Computed values

crystal & case & method & remark & result \\
\hline
O-vacancy defect near the interface of an amorphous SiO$_2$ film on amorphous InGaZnO$_4$ (model #2) & distance to interface 2 = 5.5 Å, in a-InGaZnO$_4$, nearest neighbors 3 × Ga, 1 × In & DFT-HSE06 & one site in one model; one charge is only metastable; not converged with the cell's size; a lower structure may be missing; this method missed its lab check & transition level above valence band of amorphous InGaZnO4 (+2/+1) 3.74 eV; transition level below conduction band of amorphous InGaZnO4 (+2/+1) -1.11 eV; transition level above valence band of amorphous SiO2 (+2/+1) 4.49 eV; transition level below conduction band of amorphous SiO2 (+2/+1) 2.98 eV \\
an O vacancy with added NH near the interface of amorphous Al2O3 on amorphous InGaZnO4 & 0.2 Å into the amorphous InGaZnO4 from interface 1 & DFT-r2SCAN & one site in one model; a metastable level in HSE06; the glass itself may hold the carrier; includes a wider rearrangement of the stack; the same calculation in HSE06 missed its lab check & transition level above valence band of amorphous InGaZnO4 (+2/+1) 1.18 eV \\